Simulation summary

Ga2AsSb [P-4m2], +0.75% biaxial strain in the (001) plane / PET-OMAD-S+D3(BJ) (machine-learned potential) / isotropic average of the lattice thermal conductivity tensor at 300 K: 15.86 W/mK / phonon thermal conductivity κph in the plane normal to c at 300 K: 16.79 W/mK / c-axis phonon thermal conductivity κph at T = 300 K: 14.00 W/mK / directionally averaged lattice thermal conductivity at 300 K without isotope scattering: 16.11 W/mK
HfSiO4 [P4/nbm] / DFT-HSE06 / formation energy per atom: -3.16 eV per atom; vs observed: HfSiO4 (hafnon (zircon structure), I41/amd): formation enthalpy -2050.6 kJ/mol, or -3.5422 eV/atom (298 K, drop solution calorimetry)